Simulation summary

Calculations on rhombohedral ZrNbC$_2$ (No. 166) (wavelength: 633, thickness: 10) with PBEsol yield a yellowness b* of -10, a chroma C* of 11, a share of sunlight that a flat surface absorbs of 49 %, a transmittance of daylight through a film 10 nm thick of 42 %, a width of the hyperbolic range of photon energy of 0.00 eV and a contrast of the reflectance between polarisations at 633 nm of 3 points.

Calculations on GeCl (R-3m) with r2SCAN yield an electronic permittivity of 7.90.

With AMSET without the carriers' screening of phonons (r2SCAN's bands fitted to HSE06's, with spin-orbit coupling), we obtain for orthorhombic BeSiN$_2$ a share of polar phonons in the pure crystal's scattering of holes at 600 K of 89 %, a ratio of the best axis's peak power factor with holes at 600 K by AMSET to the worst axis's at that doping of 1.3, a peak power factor with holes at 600 K by AMSET along the best axis of 12.1 μW/(cm K²), a conductivity with 10¹⁹ holes per cm³ at 600 K by AMSET of 9 S/cm and a mobility with 10¹⁹ holes per cm³ at 600 K by AMSET of 6 cm²/(V s).

Calculations on trigonal AlSiO$_3$ (No. 162) with r2SCAN yield a lattice thermal conductivity along a at 300 K by the Boltzmann equation in r2SCAN of 68.68 W/(m K), a lattice thermal conductivity along b at 300 K by the Boltzmann equation in r2SCAN of 68.68 W/(m K), a lattice thermal conductivity along c at 300 K by the Boltzmann equation in r2SCAN of 45.72 W/(m K), a free path beyond which half of the heat is carried at 300 K by the Boltzmann equation in r2SCAN of 140.1 nm, a mean lattice thermal conductivity with one isotope of each element at 300 K by the Boltzmann equation in r2SCAN of 61.37 W/(m K) and a share of the heat-carrying phonons' scattering that is by four-phonon collisions at 300 K by the Boltzmann equation in r2SCAN of 2.0 %.

Calculations on Heusler Ni$_2$TiIn with r2SCAN yield a resistivity at 300 K of a square wire 8 nm wide in r2SCAN, with any correction for spin-orbit coupling of 63.9 μΩ cm, a Drude lifetime of the electrons at 300 K in r2SCAN, with any correction for spin-orbit coupling of 5.7 fs, a phonon-limited resistivity at 77 K by Ziman's formula of 11.18 μΩ cm, a plasma energy in r2SCAN, with any correction for spin-orbit coupling of 3.93 eV, a rise of the phonon-limited resistivity with temperature at 300 K in r2SCAN, with any correction for spin-orbit coupling of 0.348 % per K and a ratio of the highest to the lowest resistivity by direction in r2SCAN, with any correction for spin-orbit coupling of 1.00.

With r2SCAN+rVV10, we obtain for rhombohedral Ta$_2$Al$_4$C$_5$ (No. 166) a volume of 11 Å³ per atom.

With r2SCAN, we obtain for tetragonal Ga$_8$Te (No. 139) a width of the hyperbolic range of photon energy of 0.00 eV, a chroma C* of 1, a lightness L* of 95.9, a redness a* of 0.00, a yellowness b* of 1 and a least plasma energy over polarisations of 7.82 eV.

Calculations on HfIr2 (Cmmm) (spin-orbit: if heavy) with Ziman's formula (on r2SCAN's electron-phonon coupling, with PBEsol's spin-orbit correction) yield a rise of the phonon-limited resistivity with temperature at 300 K in r2SCAN, with any correction for spin-orbit coupling of 0.353 % per K.

With a photodiode's simulation (drift-diffusion, with HSE06's gap and AMSET on r2SCAN's bands), we obtain for monoclinic YAlSe$_3$ (No. 6) a photodiode bandwidth of 1.06 GHz, a bandwidth-efficiency product of 1.06 GHz, a saturation current density of 76.3 A/cm² and a quantum efficiency at 193 nm of 100 %.

With r2SCAN, we obtain for hexagonal Sc$_3$AlN$_2$ (No. 194) a free path beyond which half of the heat is carried at 300 K by the Boltzmann equation in r2SCAN of 23.1 nm and a share of the heat-carrying phonons' scattering that is by four-phonon collisions at 300 K by the Boltzmann equation in r2SCAN of 7.4 %.

Calculations on a (30-31)-oriented surface of hexagonal CaPd$_6$Sb$_4$ (No. 187) with r2SCAN yield a surface energy of 0.8 J/m².

With r2SCAN, we obtain for monoclinic SnAsN$_3$ (No. 4) a volume of 15 Å³ per atom.

With r2SCAN, we obtain for orthorhombic BiSbO$_5$ (No. 19) a magnetic moment of 0.0 μB per atom.

With r2SCAN, we obtain for a (131)-oriented surface of orthorhombic Nb$_5$Bi (No. 65) a work function of 4.3 eV.

Calculations on monoclinic CdSbSe$_2$Cl (No. 12) with r2SCAN+rVV10 yield a shear modulus of 18 GPa and a Young's modulus of 47 GPa.

With HSE06, we obtain for orthorhombic Sm(CO$_3$)(OH) (No. 19) (remark: 4f levels left out) a calculated least direct gap of 7.40 eV.

Calculations on trigonal GeSb$_4$S$_4$ (No. 164) (wavelength: 633, thickness: 10) with r2SCAN yield a share of sunlight that a flat surface absorbs of 48 %, a transmittance of daylight through a film 10 nm thick of 15 %, a width of the hyperbolic range of photon energy of 0.00 eV and a contrast of the reflectance between polarisations at 633 nm of 6 points.

With r2SCAN, we obtain for the (213) surface of Rh3Cu (I4/mmm) a surface energy of 2.3 J/m².

With ensemble Monte Carlo (on r2SCAN's valleys corrected by HSE06, with an input set by hand), we obtain for orthorhombic BaYCuSe$_3$ (No. 63) (bands: hse06, direction: fastest, kelvin: 300, field: 100, length: 50, mass: 0.4) (remark: with an input chosen by hand) a maximum drift velocity of electrons of 0.79 10⁷ cm/s, a field at which electrons reach 90% of their maximum velocity of 130 kV/cm, a field at the electrons' peak velocity of 170 kV/cm, a fall of the electrons' velocity between the field of its maximum and twice that field of 27 %, a drift velocity of electrons at 100 kV/cm of 0.54 10⁷ cm/s and a mean energy of electrons at 100 kV/cm of 0.079 eV.

With r2SCAN, we obtain for orthorhombic ZnBe$_2$Te$_3$ (No. 44) a shear modulus of 36 GPa and a Young's modulus of 88 GPa.

Calculations on ilmenite-type ZnMnO$_3$ with r2SCAN+rVV10 yield a volume of 10 Å³ per atom.

With r2SCAN, we obtain for wurtzite-derived Zn$_3$WN$_4$ a density of 7.41 g/cm³, an energy above competing phases of -187 meV/atom and a cohesive energy of 4.35 eV/atom.

With r2SCAN, we obtain for monoclinic Cu$_2$ZrSe$_3$ (No. 12) (temperature: 600, carriers: electrons, doping: 19) a ratio of the best axis's peak power factor with electrons at 600 K by AMSET to the worst axis's at that doping of 22.7, a peak figure of merit with electrons at 600 K for an assumed lattice of 0.56, an electrons' deformation potential of 1.4 eV and an electronic permittivity, as AMSET was given it of 10.8.

Calculations on orthorhombic SrIrIn$_2$ (No. 63) with r2SCAN+rVV10 yield a volume of 24 Å³ per atom.

Calculations on orthorhombic RaTa$_8$O$_{14}$ (No. 55) with HSE06 yield a calculated band gap of 1.0 eV.

With r2SCAN+D4, we obtain for rhombohedral Ta$_2$Mo$_2$O$_{11}$ (No. 166) a shear modulus of 27 GPa and a Young's modulus of 70 GPa.

Calculations on monoclinic Sr$_4$SbI$_5$ (No. 12) with r2SCAN+rVV10 yield a volume of 43 Å³ per atom.

With Boltzmann equation in r2SCAN, with S's mass set to 79.8, we obtain for tetragonal Cd$_2$SiS$_4$ (No. 121) (temperature: 300, mass of: S, mass: 79.8) a share of the lattice thermal conductivity that is tunnelling between modes at 300 K by the Boltzmann equation in r2SCAN, with one element's mass changed of 2.62 %, a share of the heat-carrying phonons' scattering that is by four-phonon collisions at 300 K by the Boltzmann equation in r2SCAN, with one element's mass changed of 18.2 %, a free path beyond which half of the heat is carried at 300 K by the Boltzmann equation in r2SCAN, with one element's mass changed of 89.7 nm, a lattice thermal conductivity along a at 300 K by the Boltzmann equation in r2SCAN, with one element's mass changed of 2.67 W/(m K), a lattice thermal conductivity along b at 300 K by the Boltzmann equation in r2SCAN, with one element's mass changed of 2.67 W/(m K) and a lattice thermal conductivity along c at 300 K by the Boltzmann equation in r2SCAN, with one element's mass changed of 4.14 W/(m K).

Calculations on monoclinic YCuTe$_2$ (No. 10) with Boltzmann equation in r2SCAN+rVV10 yield a share of the lattice thermal conductivity that is tunnelling between modes at 300 K by the Boltzmann equation in r2SCAN of 7.00 %, a ratio of the best direction's lattice thermal conductivity to the worst's at 300 K by the Boltzmann equation in r2SCAN of 1.98, a lattice thermal conductivity in its worst direction at 300 K by the Boltzmann equation in r2SCAN of 1.52 W/(m K), a mean width of the phonons, as a share of their frequency, at 300 K by the Boltzmann equation in r2SCAN of 3.10 % and a mean lattice thermal conductivity at 300 K by the Boltzmann equation in r2SCAN of 2.22 W/(m K).

With r2SCAN, we obtain for a (001)-oriented surface of tetragonal EuRu$_2$As$_2$ (No. 139) a surface energy of 0.8 J/m².

With r2SCANh, we obtain for orthorhombic MnIn$_2$F$_6$ (No. 74) a calculated band gap of 3.0 eV.

With PBEsol, we obtain for a (20-1)-oriented surface of monoclinic Co$_5$Rh (No. 8) a surface energy of 2.4 J/m².